Simulation summary

Within LAK on r²SCAN geometries, an O atom (bonded to 1 Ga and 2 Zn; 3.01 Å from the defect) at an O vacancy (charge +2; the missing O was bonded to 1 Ga and 2 Zn; nearest metals Zn at 2.2 Å, Zn at 2.4 Å, Ga at 2.5 Å, Ga at 2.7 Å and Ga at 2.7 Å) in amorphous InGaZnO<sub>4</sub> quenched at 270 K/ps (remark: such values missed their lab check; a learned potential made the glass; includes a lasting rearrangement of the glass) is found to have a ¹⁷O quadrupole coupling constant (C_Q) of 5.08 MHz.